We ran PBEsol+DMFT at 600 K with a fixed double counting, paramagnetic on ZrNi₄Zn (F-43m, No. 216) (double counting: fixed, kelvin: 600) and found that its paramagnet's gap by DMFT is 0.0 eV, its mass enhancement by DMFT is 1.40, its electronic heat capacity coefficient γ by DMFT, per formula unit is 10.2 mJ/(mol K²), its paramagnet's largest lasting local moment along one axis by DMFT is 0.10 μB and its largest instantaneous local moment along one axis by DMFT is 1.00 μB. When 2H delafossite CuFeO₂ (double counting: following, kelvin: 600) is calculated with PBEsol+DMFT at 600 K, paramagnetic, the paramagnet's gap by DMFT is 2.8 eV, the paramagnet's largest lasting local moment along one axis by DMFT is 4.74 μB and the largest instantaneous local moment along one axis by DMFT is 4.76 μB. In the lab, CuFeO2 (delafossite, R-3m) shows a band gap of 1.5 eV. When Sr3LaFe2Mo2O12 (P-4) (double counting: following, kelvin: 600) is calculated with PBEsol+DMFT at 600 K, paramagnetic, the paramagnet's gap by DMFT is 0.0 eV, the paramagnet's largest lasting local moment along one axis by DMFT is 4.71 μB and the largest instantaneous local moment along one axis by DMFT is 4.74 μB. We ran r2SCAN+DMFT at 600 K, paramagnetic on Mg₃NiO₄ (Pm-3m, No. 221) (double counting: following, kelvin: 600) and found that its paramagnet's gap by DMFT is 5.4 eV, its paramagnet's largest lasting local moment along one axis by DMFT is 1.87 μB and its largest instantaneous local moment along one axis by DMFT is 1.90 μB. When Ba₄Pb₃Ti₄Nb₄O₂₄ (P-43m, No. 215) (double counting: following, kelvin: 600) is calculated with r2SCAN+DMFT at 600 K, paramagnetic, the paramagnet's gap by DMFT is 0.0 eV, the mass enhancement by DMFT is 1.10, the electronic heat capacity coefficient γ by DMFT, per formula unit is 26.0 mJ/(mol K²), the paramagnet's largest lasting local moment along one axis by DMFT is 0.12 μB and the largest instantaneous local moment along one axis by DMFT is 1.17 μB. When Bi₂Co₃O₉ (I23, No. 197) (double counting: following, kelvin: 600) is calculated with r2SCAN+DMFT at 600 K, paramagnetic, the paramagnet's gap by DMFT is 0.0 eV. We ran r2SCAN+DMFT at 600 K with U = 13 eV, paramagnetic on TbCuO₃ (Pnma, No. 62) (u: 13.0, double counting: following, kelvin: 600) (remark: 4f levels left out; 4f moments left out) and found that its paramagnet's gap by DMFT is 0.0 eV and its paramagnet's largest lasting local moment along one axis by DMFT is 0.15 μB. When cubic perovskite SrTcO₃ (double counting: following, kelvin: 600) is calculated with r2SCAN+DMFT at 600 K with no U on the anions, paramagnetic, the paramagnet's gap by DMFT is 0.0 eV.